First-principles data

| Formula | System | Functional | Remark | Stable charge q for E$_V$ ≤ E$_F$ ≤ E$_C$ of Si [e] |
|---|---|---|---|---|
| Si(110)/SiO$_2$ system | Si dangling bond (backed by three Si, a centre of the Pb family) with added F near the interface, 0.8 Å from interface 2 on the Si side | DFT-HSE06 | one site in one model; shallow levels aren't counted; a lower structure may be missing | 0.00 |
| an O vacancy near the interface of HfO2/SiO2 on Si(001) | 2.1 Å into the amorphous SiO2 from interface 2, the first interface of SiO2 with HfO2, at a site bonded to 2 Si | TASK | one site in one model; shallow levels aren't counted | 0.00 |
| Si4O5N2 on Si(001) | Si dangling bond (backed by three Si, a centre of the Pb family) with added H near the interface, 0.9 Å into the Si from interface 1 | DFT-r2SCAN | one site in one model; shallow levels aren't counted; a lower structure may be missing | 0.00 |
| a Si dangling bond (backed by two Si and one O) with added NH2 near the interface of HfO2 on Si(001) | 0.5 Å into the Si from interface 1, the upper (001) face of Si against HfO2 | DFT-HSE06 | one site in one model; shallow levels aren't counted; a lower structure may be missing | 0.00 |